According to r2SCAN+rVV10, the reaction O-H* + SiH3(NiPr2) → O-SiH2(NiPr2)* + H2 (first ligand exchange) on a-SiO₂ (4.1 OH/nm²) (1.45 nm² supercell) (remark: one patch of a glass that a learned potential made) has a highest occupied orbital energy E_HOMO of the reacted slab (vacuum level at zero, any gaseous product desorbed) of -5.85 eV, a lowest unoccupied orbital energy of the slab on the vacuum scale after the step, once any gaseous product has left of -1.80 eV and a change in outward dipole moment per cell from the pre-reaction to the post-reaction surface (any gaseous product removed) of 0.09 e Å.

At the HSE06//r2SCAN+rVV10 level, initially bare HfO₂(-111) (monoclinic phase) + 3.1 HBr/nm² adsorbed (1.31 nm² surface cell) (remark: a rebuilt layer, which a real surface needn't reach) shows a valence band maximum of the slab relative to vacuum of -7.66 eV and a lowest unoccupied state of the slab, referenced to the vacuum level of -2.40 eV.

At the HSE06//r2SCAN+rVV10 level, Br-covered Si(100) at 6.8 Br atoms/nm², starting from the clean p(2×2) buckled-dimer surface (1.18 nm² surface cell) (remark: r2SCAN+rVV10 missed its lab check on level shifts) shows a valence band maximum of the slab relative to vacuum of -6.23 eV and a lowest unoccupied state of the slab, referenced to the vacuum level of -4.54 eV.

According to HSE06//r2SCAN+rVV10, Ge(100) slab with HCl uptake of 3.1 molecules per square nanometre, built from the bare p(2×2) surface with buckled dimers (1.28 nm² surface cell) (remark: r2SCAN+rVV10 missed its lab check on level shifts) has a valence band maximum of the slab relative to vacuum of -6.16 eV and a lowest unoccupied state of the slab, referenced to the vacuum level of -4.38 eV.

According to r2SCAN+rVV10, an inhibitor layer of trimethoxy(propyl)silane (bound by Si(nPr)(OMe)3 + H* → SiC5H13O2* + CH4O) on amorphous Ta2O5 with 4.7 OH per nm² (1.27 nm² cell, 0.8 molecules per nm²) (remark: one patch of a glass that a learned potential made; the slab has a lower form) has a highest occupied level of the slab relative to vacuum of -6.43 eV and a vacuum-referenced conduction band minimum (CBM) of the slab of -2.67 eV.

According to r2SCAN+rVV10, a full inhibitor layer of benzaldehyde (bound by benzaldehyde + H* → C7H7O*) on a-Si₃N₄ with 4.3 NH₂/nm² and 4.3 NH/nm² (A = 1.16 nm², θ = 4.3 molecules nm⁻²) (remark: one patch of a glass that a learned potential made; the slab has a lower form; this layer may not form) has a highest occupied level of the slab relative to vacuum of -4.76 eV and a vacuum-referenced conduction band minimum (CBM) of the slab of -1.17 eV.

At the r2SCAN+rVV10 level, the reaction SiCl3* + H* → SiCl2* + HCl(g) (elimination from an adsorbed fragment; the group's Cl leaves with the other site's H, and its Si atom bonds to that site) at two bonded surface atoms (Ge-SiCl3 and Ge-H) on H-terminated Si(110) (except at the reaction site) (1.25 nm² supercell) (remark: its k-points omit Γ, so the gap may be too wide) shows an E_HOMO − E_vac of the slab before the reaction step of -5.62 eV, a lowest unoccupied eigenvalue of the slab prior to the step (E_vac = 0) of -3.57 eV, a highest occupied orbital energy E_HOMO of the reacted slab (vacuum level at zero, any gaseous product desorbed) of -5.39 eV and a lowest unoccupied orbital energy of the slab on the vacuum scale after the step, once any gaseous product has left of -3.57 eV.

According to r2SCAN+rVV10, an inhibitor layer of 1-hexyne (bound by BuCCH + H* → C6H11*) on amorphous Al2O3 with 7.2 OH per nm² (1.11 nm² cell, 0.9 molecules per nm²) (remark: one patch of a glass that a learned potential made; sensitive to the site; the slab has a lower form; this layer may not form) has a highest occupied level of the slab relative to vacuum of -5.68 eV and a vacuum-referenced conduction band minimum (CBM) of the slab of -2.21 eV.

According to r2SCAN+rVV10, the reaction P2(g) → P2* (adsorption of a growth species) on hydrogen-covered GaP(001)-(2×2) surface (one H on each dimer, 1.18 nm² cell) (remark: its k-points omit Γ, so the gap may be too wide) has a highest occupied level of the slab (before adsorption, relative to vacuum) of -5.05 eV, a lowest unoccupied level of the slab (before adsorption, relative to vacuum) of -3.16 eV, a highest occupied level of the slab (with the molecule adsorbed, relative to vacuum) of -5.14 eV and a lowest unoccupied level of the slab (with the molecule adsorbed, relative to vacuum) of -3.95 eV.

At the r2SCAN+rVV10 level, the reaction O-H* + SiCl4 → O-SiCl3* + HCl (first ligand exchange) on a-InGaZnO₄ (6.9 OH/nm²) (1.16 nm² supercell) (remark: one patch of a glass that a learned potential made) shows an E_HOMO − E_vac of the slab before the reaction step of -5.86 eV, a lowest unoccupied eigenvalue of the slab prior to the step (E_vac = 0) of -3.99 eV and a change in outward electric dipole moment per cell on forming the activated complex from the unreacted surface of -0.43 e Å.